DFT results

crystal	symmetry	system	functional	calculated bandgap energy [eV]
HfWO5	C2/m	+1% uniaxial strain along [001], other dimensions held	DFT (PBEsol)	1.86
orthorhombic Au₂SrSiS₄	I222, No. 23	-	DD-r2SCANH	2.36